Simulation summary

When orthorhombic RbPuWO6 (Imma, No. 74) is calculated with r2SCAN meta-GGA, the magnetic moment is 0.00 μB/atom.
We ran r²SCAN+rVV10 on CsEuInTe3 (Cmcm) and found that its magnetic moment is 0.00 μB/atom.